Calculated properties

crystal  space group  system  theory  result  experimental value
Mn(BF4)2  Pnma  -  r2SCAN+U  mass per unit volume 3.01 g/cm^3; energy above the convex hull of competing phases -44 meV/atom  -
DyZnAl  P6_3/mmc  -  r2SCAN meta-GGA  mass per unit volume 6.90 g/cm^3; energy above the convex hull of competing phases 13 meV/atom; D(E_F) 0.61 per eV per atom  -
LiAlAs2O7  C2  -  r2SCAN+rVV10  mass per unit volume 4.18 g/cm^3; energy above the convex hull of competing phases -1 meV/atom; crystal binding energy relative to isolated atoms 4.89 eV/atom  LiAlAs2O7 (monoclinic): density = 4.146 g/cm³ (calculated from lattice parameters, X-ray)
Cr3BO6  Pnma  -  r2SCAN meta-GGA  mass per unit volume 4.77 g/cm^3; energy above the convex hull of competing phases 20 meV/atom; crystal binding energy relative to isolated atoms 5.83 eV/atom  -
Sr2Ga3  Cmcm  -  r2SCAN meta-GGA  mass per unit volume 4.58 g/cm^3; energy above the convex hull of competing phases 9 meV/atom; crystal binding energy relative to isolated atoms 2.97 eV/atom; D(E_F) 0.51 per eV per atom  -
Ba2TeCl2  P-3m1  -  r2SCAN meta-GGA  mass per unit volume 4.20 g/cm^3; energy above the convex hull of competing phases 8 meV/atom; crystal binding energy relative to isolated atoms 4.40 eV/atom  -
Ta4BeGa  P4/mcc  -  r2SCAN meta-GGA  mass per unit volume 14.14 g/cm^3; energy above the convex hull of competing phases -47 meV/atom; crystal binding energy relative to isolated atoms 6.66 eV/atom; D(E_F) 0.52 per eV per atom  -
BaSrSiO4  P2_1/m  -  r2SCAN+rVV10  mass per unit volume 4.85 g/cm^3; energy above the convex hull of competing phases 76 meV/atom; crystal binding energy relative to isolated atoms 6.20 eV/atom  -
Li2MgH4  Pbam  -  r2SCAN meta-GGA  mass per unit volume 1.07 g/cm^3; energy above the convex hull of competing phases 20 meV/atom; crystal binding energy relative to isolated atoms 2.39 eV/atom  -
V3Se4  C2/m  no spin  r2SCAN meta-GGA  mass per unit volume 6.36 g/cm^3; crystal binding energy relative to isolated atoms 4.24 eV/atom; D(E_F) 0.661 per eV per atom  -
HoFeO3  Pnma  -  r2SCAN+U  mass per unit volume 8.01 g/cm^3; energy above the convex hull of competing phases -16 meV/atom  density = 7.956 g/cm³ (single crystal, X-ray density, X-ray diffraction)
Ni6O7  P-1  -  r2SCAN meta-GGA  mass per unit volume 6.32 g/cm^3; energy above the convex hull of competing phases 49 meV/atom; crystal binding energy relative to isolated atoms 4.78 eV/atom  -
inverse Heusler Mn2CoSi  F-43m  -  r2SCAN meta-GGA  mass per unit volume 7.30 g/cm^3; energy above the convex hull of competing phases 71 meV/atom; crystal binding energy relative to isolated atoms 4.28 eV/atom; D(E_F) 0.46 per eV per atom  -
antiperovskite Co3SnC  Pm-3m  -  r2SCAN meta-GGA  mass per unit volume 9.13 g/cm^3; energy above the convex hull of competing phases 148 meV/atom; crystal binding energy relative to isolated atoms 4.86 eV/atom; D(E_F) 0.33 per eV per atom  -
Ca2LaPt2  R-3  -  r2SCAN meta-GGA  mass per unit volume 7.67 g/cm^3; energy above the convex hull of competing phases 39 meV/atom; crystal binding energy relative to isolated atoms 4.85 eV/atom; D(E_F) 0.64 per eV per atom  -
NbRhSn half-Heusler  -  -  r2SCAN meta-GGA  mass per unit volume 8.91 g/cm^3; energy above the convex hull of competing phases -171 meV/atom; crystal binding energy relative to isolated atoms 5.62 eV/atom  density = 9.06 g/cm³ (AgAsMg type, powder, X-ray density)
WMn2B4  Immm  -  r2SCAN meta-GGA  mass per unit volume 9.37 g/cm^3; energy above the convex hull of competing phases 37 meV/atom; crystal binding energy relative to isolated atoms 5.99 eV/atom; D(E_F) 0.30 per eV per atom  -
Fe3Zn5  Cmmm  -  r2SCAN meta-GGA  mass per unit volume 8.01 g/cm^3; energy above the convex hull of competing phases 18 meV/atom; crystal binding energy relative to isolated atoms 2.68 eV/atom; D(E_F) 0.33 per eV per atom  -
Y6As5Te  C2/m  -  r2SCAN meta-GGA  mass per unit volume 5.64 g/cm^3; energy above the convex hull of competing phases 1 meV/atom; crystal binding energy relative to isolated atoms 5.25 eV/atom; D(E_F) 0.17 per eV per atom  -
MgTiN2  R-3m  -  r2SCAN meta-GGA  mass per unit volume 4.27 g/cm^3; energy above the convex hull of competing phases -120 meV/atom; crystal binding energy relative to isolated atoms 5.56 eV/atom  -
Co2(AsO4)Cl  P2_1/m  -  DFT (PBEsol)  mass per unit volume 4.52 g/cm^3; energy above the convex hull of competing phases 175 meV/atom  -
TaMn  Pm-3m  -  r2SCAN meta-GGA  mass per unit volume 13.87 g/cm^3; energy above the convex hull of competing phases -50 meV/atom; crystal binding energy relative to isolated atoms 5.72 eV/atom; D(E_F) 0.22 per eV per atom  -
RhAs2  P21/c  -  r2SCAN meta-GGA  mass per unit volume 8.01 g/cm^3; energy above the convex hull of competing phases -64 meV/atom; crystal binding energy relative to isolated atoms 4.29 eV/atom  density = 8.15 g/cm³ (CoSb2 type, X-ray density, X-ray diffraction)
BaCd2O3  Pmmn  -  r2SCAN+rVV10  mass per unit volume 7.18 g/cm^3; energy above the convex hull of competing phases 23 meV/atom; crystal binding energy relative to isolated atoms 4.07 eV/atom  -